[DFT (r2SCAN)] Si: the Si(001) surface with 1 P and 1 H added, structure 7b3979: energy from the start = -0.66 eV